| Crystal | Case | Theory | Remark | Result |
|---|---|---|---|---|
| dissociation of adsorbed Hacac into adsorbed acac and H on Ir(100) | Hacac: acetylacetone (enol), acac: acetylacetonate | optB88-vdW//rev-vdW-DF2 | the same calculation in rev-vdW-DF2 missed its lab check | activation energy from the adsorbed reactant 0.88 eV; transition-state level on the energy profile, with the gas-phase reactant as zero -1.30 eV |
| reaction O2* → 2 O* on Rh(211) precovered with 1.7 MeCp per nm² | slab cell with a surface area of 1.78 nm² | RPBE//rev-vdW-DF2 | the layer rearranges into a lower form than its reference; it may split as it lands; the layer has a lower arrangement that the search missed; counts from the reactant's rearranged layer; the top may be too high, as its layer is in a higher form than the reactant's | activation energy from the adsorbed reactant 0.26 eV |
| the reaction N2H4* → 2 NH2* on Ru(0001) precovered with 1.3 cod per nm² | 1.59 nm² cell, cod: 1,5-cyclooctadiene | optB88-vdW//rev-vdW-DF2 | the same calculation in rev-vdW-DF2 missed its lab check on clean surfaces' barriers | activation energy from the adsorbed reactant 0.22 eV; E_a,rev (from separately adsorbed products) 2.10 eV |
| the reaction Hf(NH3)Br2* → Hf(NH3)Br* + Br* on Hf/N-terminated HfN(100) | - | r²SCAN+rVV10//rev-vdW-DF2 | the same calculation in rev-vdW-DF2 missed its lab check | activation energy from the adsorbed reactant 0.71 eV |
| CH3OH* dissociation to CH3O* + H* on CH2CHCHCH2/Mo(110) with 1.8 CH2CHCHCH2 species/nm² | slab cell with a surface area of 1.12 nm² | RPBE//rev-vdW-DF2 | the layer has a lower arrangement that the search missed | activation energy from the adsorbed reactant 0.26 eV; E_a,rev (from separately adsorbed products) 1.69 eV; transition-state energy relative to that on the clean surface, both referenced to the gas phase 0.08 eV |